Formula, Symmetry, Case, Functional, Remark, Ionization potential [eV]
orthorhombic CaBiVO₅(011) slab, Pbca, "outermost layer O, subsurface CaV, from the bulk band edges", hybrid DFT (HSE06), -, 6.89
triclinic Nd₂(C₂O₄)₃·6H₂O(1-10) slab, P-1, "outermost layer H, subsurface half a layer of O₂H₂, H, H, half a layer of O, H, half a layer of O, NdOH (out of NdO₂H₂), O and CO₂, from the bulk band edges", hybrid DFT (HSE06), 4f levels left out, 6.82
triclinic ZnIn₂TeSe₃(001) slab, P1, "outermost layer half a layer of In, subsurface 2 Se, from the bulk band edges", hybrid DFT (HSE06), -, 6.02
monoclinic FeNF₂(100) slab, C2/m, "outermost layer 2 F, subsurface 2 Fe, from the bulk band edges", hybrid DFT (HSE06), -, 6.64
SrFe3O(PO4)3, P21/m, "(10-1) surface, ending in SrO over P, from the bulk band edges", hybrid DFT (HSE06), -, 6.99
monoclinic Re₃S₄Br(001) slab, P2₁/c, "outermost layer S, subsurface ReS₂, from the bulk band edges", hybrid DFT (HSE06), -, 6.49
tetragonal ZnIn₂SnP₄(101) slab, I-42m, "outermost layer half a layer of Zn, subsurface P, from the bulk band edges", hybrid DFT (HSE06), -, 5.53
tetragonal Cd₃BeTe₄(110) slab, I-42m, "outermost layer CdBeTe₂, subsurface Te, from the bulk band edges", hybrid DFT (HSE06), -, 5.77
Ba5TeSe4, Immm, "(105) surface, ending in Ba5TeSe4 over Ba5TeSe4, from the bulk band edges", hybrid DFT (HSE06), -, 4.77
trigonal ordered Mg₀.₁₂₅Zn₀.₈₇₅O(10-10) slab, P3m1, "outermost layer Zn₂O₂, subsurface Zn₂O₂ and MgZnO₂, from the bulk band edges", hybrid DFT (HSE06), -, 7.05
trigonal CaZrTeO₆(0001) slab, P-31c, "outermost layer half a layer of Ca, subsurface 3 O, from the bulk band edges", hybrid DFT (HSE06), -, 7.10
tetragonal Rb₂CoF₄(114) slab, I4/mmm, "outermost layer RbF, subsurface half a layer of F and Co, from the bulk band edges", hybrid DFT (HSE06), -, 5.70
monoclinic NaCr₃O₈(001) slab, C2/m, "outermost layer half a layer of Na, subsurface O, from the bulk band edges", r2SCAN+U, -, 5.97
trigonal SrMg₂P₂(10-11) slab, P-3m1, "outermost layer Mg, subsurface P, from the bulk band edges", DFT (r2SCAN), -, 3.90
rhombohedral ZnIn₂SnO₆(11-20) slab, R3, "outermost layer O, subsurface O and O, from the bulk band edges", hybrid DFT (HSE06), -, 8.18
monoclinic Sr(XeF₂)₃(PF₆)₂(100) slab, C2/m, "outermost layer 3 F, subsurface F, 2 Xe, F, 2 Xe, F (out of 3 F) and F, from the bulk band edges", hybrid DFT (HSE06), -, 9.72
monoclinic Cs₃SmP₂S₈(101) slab, P2₁/c, "outermost layer Cs (out of CsS), subsurface half a layer of S, S, S (out of CsS), S (out of CsS), 2 P (out of CsP₂S), CsS (out of CsP₂S), Cs (out of CsS), Sm, 2 S, Cs (out of CsS), 2 S, half a layer of S, S, S (out of CsS) and 2 S, from the bulk band edges", r2SCAN+rVV10, 4f levels left out, 4.65
triclinic BaSrLaBiO₆(010) slab, P-1, "outermost layer O, subsurface O and O, from the bulk band edges", hybrid DFT (HSE06), -, 6.51
hexagonal LaTa₇O₁₉(0001) slab, P-6c2, "outermost layer half a layer of O, subsurface O, from the bulk band edges", DFT (r2SCAN), -, 9.30
orthorhombic SrLaAgSeS₂(010) slab, Cmcm, "outermost layer Sr, subsurface 2 S, from the bulk band edges", hybrid DFT (HSE06), -, 4.13
monoclinic MgGa₂TeO₆(100) slab, C2/c, "outermost layer Ga, subsurface O, from the bulk band edges", DFT (r2SCAN), -, 6.13
orthorhombic BaMg₂Ti₂O₇(010) slab, Imm2, "outermost layer half a layer of BaO, subsurface TiO₂, from the bulk band edges", hybrid DFT (HSE06), -, 5.29
orthorhombic ordered Mg₀.₅Zn₀.₅Se(100) slab, Pmc2₁, "outermost layer MgSe, subsurface ZnSe, from the bulk band edges", hybrid DFT (HSE06), -, 6.31
rhombohedral AuInO₂(11-20) slab, R-3m, "outermost layer AuInO₂, subsurface AuInO₂, from the bulk band edges", DFT (r2SCAN), -, 4.69
hexagonal La₃CoAlS₇(10-10) slab, P6₃, "outermost layer S, subsurface 2 Co, from the bulk band edges", DFT (r2SCAN), -, 6.20
cubic SrMnO₃(211) slab, -, "outermost layer half a layer of O, subsurface SrMnO, from the bulk band edges", hybrid DFT (HSE06), -, 6.79
monoclinic Cu₂Ti₃O₈(111) slab, C2/m, "outermost layer O, subsurface CuTiO₂, from the bulk band edges", hybrid DFT (HSE06), -, 8.11
monoclinic ordered SiSe₁.₅S₀.₅(100) slab, Cm, "outermost layer 2 Se, subsurface 2 Si, from the bulk band edges", hybrid DFT (HSE06), -, 6.18
tetragonal InGeSbO₆(100) slab, P4₂nm, "outermost layer 2 O, subsurface O, from the bulk band edges", hybrid DFT (HSE06), -, 9.19
orthorhombic Rb₂PuCl₅(110) slab, Pnma, "outermost layer Cl, subsurface Cl, from the bulk band edges", r2SCAN+rVV10, -, 5.58
monoclinic Pb₂CrF₇(011) slab, P2₁/c, "outermost layer F, subsurface F, F, Cr, F, Pb and F, from the bulk band edges", hybrid DFT (HSE06), -, 8.25
monoclinic C₅H₄N₂O₅Pb(10-1) slab, P2₁/c, "outermost layer H (out of CHN), subsurface half a layer of Pb₂H₂O₂, CN (out of CHN) and H₂O₂, from the bulk band edges", hybrid DFT (HSE06), -, 6.49